DFT results

Q: What does PBE give for Na2TaNbO6 (R3) ((0001)-plane biaxial strain: +2%) (remark: doubtful)?
A: The direction-averaged hole mass mh (harmonic mean) is 2.683 m_e.

Measurements on SiC (6H, P63mc) find a hole mass of 1 m_e (p-type, Hall measurements).
Task: estimate the GFN1-xTB (tight binding) result for SiC (silicon carbide) (P63mc) ((0001)-plane biaxial strain: +1.6%).
Answer: direction-averaged hole mass mh (harmonic mean) 0.765 m_e, strain energy per atom 8.634 meV/atom and avg. in-plane stress (+ = tension) 7.453 GPa

Task: estimate the LDA result for BaCaZr2O6 (Pm).
Answer: direction-averaged hole mass mh (harmonic mean) 1.642 m_e

Q: What does PBEsol give for AgLi7O4 (R-3m)?
A: The direction-averaged hole mass mh (harmonic mean) is 1.988 m_e, the elastic tensor component C11 is 84.56 GPa, the elastic tensor component C12 is 50.07 GPa, the elastic tensor component C13 is 35.04 GPa and the elastic tensor component C33 is 86.07 GPa.